The etch step (*Ge)2GeF2 + HF(g) + H2O(g) → (*Ge)GeF3 + *GeH + H2O(g) (HF breaking the Ge-Ge back bond, with H2O as the proton's relay; once the site has reacted with 1 HF) on (111) surface of germanium with every outermost atom terminated by a single hydrogen atom (1.25 nm² cell) was studied in r2SCAN+rVV10, where its lower bound on the transition state's imaginary frequency equals 998 cm-1.
Within r2SCAN+rVV10, the etch step (*O)SiF3 + HF(g) + NH3(g) → *OH + NH3(g) + SiF4(g) (HF breaking the last Si-O back bond, with NH3 as the proton's relay; once the site has reacted with 2 HF) on amorphous SiO2 with an OH coverage of 4.1 nm⁻² (at a site where one Si atom starts bonded to F at 1.57, F at 1.57, F at 1.57, O at 1.59 Å, 1.45 nm² cell) (remark: one patch of a glass that a learned potential made; one site of one small amorphous model; the saddle covers only a later part of the step; the saddle may be that of another motion; the surface is metastable, as it has a lower form) is found to have a lower bound on the transition state's imaginary frequency of 38 cm-1.